Computed values

CrB-type vanadium monoboride (space group Cmcm, orthorhombic), -2.4% strain applied along the [010] axis
functional: WC
lowest optical phonon frequency at Γ (imaginary shown as negative): 285.1 cm⁻¹

Ti2In2N (space group R-3m, rhombohedral)
functional: PET-MAD-S 1.6 (machine-learned potential)
lowest optical phonon frequency at Γ (imaginary shown as negative): 61.04 cm⁻¹

H3SBr (space group R3m), +3% uniaxial strain along [1-100]
functional: rVV10
lowest optical phonon frequency at Γ (imaginary shown as negative): 112.1 cm⁻¹

NaCuO (space group I4/mmm, tetragonal)
functional: PBEsol
lowest optical phonon frequency at Γ (imaginary shown as negative): 73.07 cm⁻¹
direction-averaged lattice contribution to the thermal conductivity at room temperature: 4.308 W m-1 K-1
lattice thermal conductivity perpendicular to the c axis at room temperature: 4.334 W m-1 K-1
lattice thermal conductivity in the c direction at room temperature: 4.258 W m-1 K-1
average lattice thermal conductivity of the isotopically pure crystal at room temperature: 4.337 W m-1 K-1

Li2CdBr4 (space group P-42m)
functional: MACE-MPA-0 (machine-learned potential)
lowest optical phonon frequency at Γ (imaginary shown as negative): 44.93 cm⁻¹

lanthanum oxide bromide (LaOBr) (space group P4/nmm, tetragonal)
functional: r2SCAN
lowest optical phonon frequency at Γ (imaginary shown as negative): 90.05 cm⁻¹
direction-averaged lattice contribution to the thermal conductivity at room temperature: 4.974 W m-1 K-1
lattice thermal conductivity perpendicular to the c axis at room temperature: 6.589 W m-1 K-1
lattice thermal conductivity in the c direction at room temperature: 1.743 W m-1 K-1
average lattice thermal conductivity of the isotopically pure crystal at room temperature: 5.006 W m-1 K-1

BeHgMgTe3 (space group Imm2, orthorhombic)
functional: MACE-MPA-0 (machine-learned potential)
lowest optical phonon frequency at Γ (imaginary shown as negative): 29.28 cm⁻¹

CsVN2 (space group Fd-3m)
functional: LDA
lowest optical phonon frequency at Γ (imaginary shown as negative): 68.16 cm⁻¹

NiWF6 (space group R-3, rhombohedral)
functional: r2SCAN
lowest optical phonon frequency at Γ (imaginary shown as negative): 125.5 cm⁻¹

Sr2MnSO6 (space group Fm-3m, cubic)
functional: PBEsol
remark: not the ground state
lowest optical phonon frequency at Γ (imaginary shown as negative): 80.26 cm⁻¹

titanium(IV) oxide (TiO2) (space group I4/mmm, tetragonal)
functional: r2SCAN
lowest optical phonon frequency at Γ (imaginary shown as negative): 15.29 cm⁻¹

In5GaS8 (space group I-4), +2% uniaxial strain along [110], other dimensions held
functional: PBEsol
lowest optical phonon frequency at Γ (imaginary shown as negative): 25.18 cm⁻¹

Al2NP (space group P3m1, trigonal)
functional: PET-OMat-S (machine-learned potential)
lowest optical phonon frequency at Γ (imaginary shown as negative): 150.7 cm⁻¹

FeNiO3 (space group R-3, rhombohedral)
functional: CHGNet 0.3.0 (machine-learned potential)
lowest optical phonon frequency at Γ (imaginary shown as negative): 106.0 cm⁻¹

In2BN2P (space group Imm2)
functional: PBEsol
lowest optical phonon frequency at Γ (imaginary shown as negative): 106.6 cm⁻¹

WC-type molybdenum mononitride
functional: r2SCAN
lowest optical phonon frequency at Γ (imaginary shown as negative): 497.4 cm⁻¹